crystal & space group & system & theory & remark & smallest-magnitude principal value of the ¹¹⁹Sn hyperfine tensor [MHz] & intermediate-magnitude principal component of the tin-119 hyperfine interaction [MHz] & largest-magnitude ¹¹⁹Sn A-tensor principal component [MHz] \\
\hline
rutile SnO$_2$ & P4$_2$/mnm & Co on the Sn site, charge 0, spin 1/2, about D2h symmetry, nucleus: Sn with 6 O at 2.06 to 2.09 Å, 3.68 Å from the atom with the most spin, mean of 4 alike & HSE06 & the isotropic part lacks core polarization & -47.1 & -47.4 & -48.1 \\
Si & - & S at a substitutional site paired with Sn at a substitutional site, charge +1, spin 1/2, about C3v symmetry, nucleus: Sn with 3 Si at 2.53 Å and 1 S at 2.65 Å, part of the defect, 4.03 Å from the atom with the most spin & HSE06 & probably depends on the cell's size; the isotropic part lacks core polarization & 40.3 & 40.3 & -122 \\